Compound, Symmetry, Functional, Result
tetragonal Fe2NiPtSn4V4, I-4, HSE06, formation energy 0.03 eV/atom
Sr2Ir, I4/mcm, PBEsol, volume 28.8 Å³/atom